First-principles data

r2SCAN run on amorphous gallium-zinc oxide (1:1 Ga:Zn), Zn atom (neighbours O at 1.94, 1.97 and 2.03 Å; H at 1.72 Å; nearest metal Ga at 2.76 Å; 1.72 Å from the defect) at an O vacancy holding one H (charge +1; as H on metal; the missing O was bonded to 1 Ga and 3 Zn; nearest metals Zn at 1.9 Å, Zn at 1.9 Å, Ga at 2.0 Å, Zn at 2.4 Å and Zn at 3.7 Å) (remark: such values missed their lab check; a learned potential made the glass) finished: ⁶⁷Zn NQCC (C_Q) = 25.3 MHz, quadrupolar asymmetry parameter ηQ = 0.49